bare ruthenium(0001), reaction CoCp2 → Co(C5H5)* + C5H5* (CoCp2 = bis(cyclopentadienyl)cobalt), 1.01 nm² periodic slab model
functional: optB88-vdW//r2SCAN+rVV10
remark: not checked against measurements
energy of the adsorbed products relative to the separated reactants: -3.96 eV

CH₃CHO* → CH₂CHO* + H* on Mo(110)
functional: r2SCAN+rVV10//rev-vdW-DF2
remark: not checked against measurements
ΔE of reaction with adsorbates at infinite separation: -0.55 eV